Calculated properties

Zr(NMe2)4 adsorbed on bare Ge(100), with buckled dimers (p(2×2)), coverage 0.78 × 10¹⁴ cm⁻², molecular state / r2SCAN+rVV10 / surface deformation energy: 0.56 eV / adsorbate preparation energy: 2.36 eV / E_int between the deformed adsorbate and surface: -5.98 eV / non-local van der Waals contribution to the adsorption energy: -0.89 eV
HexSH adsorbed on amorphous Si3N4 with 4.3 NH2 and 4.3 NH per nm², coverage 0.86 × 10¹⁴ cm⁻², molecular state / r2SCAN+rVV10 (remark: one small patch, and a learned potential made the glass; the surface is metastable, as it has a lower form) / surface deformation energy: 0.03 eV / adsorbate preparation energy: 0.10 eV / E_int between the deformed adsorbate and surface: -0.96 eV / non-local van der Waals contribution to the adsorption energy: -0.49 eV
SiMe3F adsorbed on Si0.5Ge0.5(100)-(2×1), with one H on each dimer atom, coverage 0.82 × 10¹⁴ cm⁻², molecular state / r2SCAN+rVV10 (remark: one random arrangement of the alloy) / surface deformation energy: 0.01 eV / adsorbate preparation energy: 0.01 eV / E_int between the deformed adsorbate and surface: -0.36 eV / non-local van der Waals contribution to the adsorption energy: -0.26 eV
AlMe2(OiPr) adsorbed on hydroxylated monoclinic ZrO2(-111), with 4.5 bridging OH per nm², coverage 0.75 × 10¹⁴ cm⁻², molecular state / r2SCAN+rVV10 (remark: a bond of the surface opens) / surface deformation energy: 0.84 eV / adsorbate preparation energy: 1.10 eV / E_int between the deformed adsorbate and surface: -5.09 eV / non-local van der Waals contribution to the adsorption energy: -0.55 eV
MgCp2 adsorbed on TiN(111), with a full layer of NH in the places of the next N, coverage 1.08 × 10¹⁴ cm⁻², molecular state / r2SCAN+rVV10 (remark: an idealized termination) / surface deformation energy: 0.02 eV / adsorbate preparation energy: 0.01 eV / E_int between the deformed adsorbate and surface: -0.60 eV / non-local van der Waals contribution to the adsorption energy: -0.45 eV
Si(nPr)(OMe)3 adsorbed on amorphous SiO2 with 2.1 OSiMe3 and 2.1 OH per nm², coverage 0.69 × 10¹⁴ cm⁻², molecular state / r2SCAN+rVV10 (remark: one small patch, and a learned potential made the glass; the surface is metastable, as it has a lower form) / surface deformation energy: 0.32 eV / adsorbate preparation energy: 0.07 eV / E_int between the deformed adsorbate and surface: -1.23 eV / non-local van der Waals contribution to the adsorption energy: -0.71 eV
OH adsorbed on H-terminated Si(110), with one H on each top Si atom, coverage 0.80 × 10¹⁴ cm⁻², molecular state / r2SCAN+rVV10 (remark: a bond of the surface opens) / surface deformation energy: 2.57 eV / adsorbate preparation energy: 0.00 eV / E_int between the deformed adsorbate and surface: -4.79 eV / non-local van der Waals contribution to the adsorption energy: -0.07 eV / adsorption ΔZPE: 0.13 eV / harmonic wavenumber of the highest-frequency adsorbate mode: 3757 cm^-1
atomic O adsorbed on Cu(100), with half a layer of Cl in fourfold hollows (c(2×2)), coverage 0.99 per nm² / r2SCAN+rVV10 / surface deformation energy: 0.60 eV / E_int between the deformed adsorbate and surface: -4.50 eV / non-local van der Waals contribution to the adsorption energy: -0.14 eV / adsorption ΔZPE: 0.08 eV / harmonic wavenumber of the highest-frequency adsorbate mode: 526 cm^-1